Simulation summary

According to r2SCAN+U, Mo2(PO4)(P2O7) [C2] has a G-modulus of 39 GPa and an E-modulus of 100 GPa.

According to RPBE, the (001) surface of Hf3Ge2 [P4/mbm] (slab: large) has a H adsorption energy (RPBE) of -0.926 eV.

According to r2SCAN+rVV10, PbLa5Te4 [I4/m] (remark: 93% if the elements aren't told apart) has a fractional area of the dominant set of symmetry-equivalent faces on the Wulff polyhedron of 59 %.

At the DFT (r2SCAN) level, a (100)-oriented surface of BiPdS [No. 198] shows an E_surf of 0.52 J/m2.

At the hybrid DFT (HSE06) level, Bi2InO4F [No. 10] shows a theoretical bandgap of 2.50 eV.

At the DFT (r2SCAN) level, K2Ag4Se3 [No. 12] shows a crystal density of 5.49 g cm⁻³, an energy relative to the most stable decomposition products of -12 meV atom⁻¹ and a crystal binding energy relative to isolated atoms of 2.94 eV atom⁻¹.

According to the study of a defect (r2SCAN+rVV10, against HSE06's band edges), the point defect Li_i in TiGeTe6 [No. 12] has a defect formation energy (DFE) with EF at the center of the band gap, under defect-favoring growth conditions of 0.50 eV and a midgap interstitial formation energy E_form relative to the elemental phase of -1.25 eV.

According to DFT (r2SCAN), GeSi7O16 [No. 71] has a self-trapped hole (STH) binding energy of 0.01 eV and a self-trapped hole level depth of 0.87 eV.